{"formula": "HfNi₂Si", "sg": "No. 51", "case": "(001) facet, 6.0 Å film", "xc": "r²SCAN", "density of states within about 0.2 eV of the Fermi energy [states/eV per atom]": 0.789}
{"formula": "NiV2S4", "sg": "C2/m", "case": "(010) surface, 7.9 Å film", "xc": "PBEsol", "density of states within about 0.2 eV of the Fermi energy [states/eV per atom]": 0.681}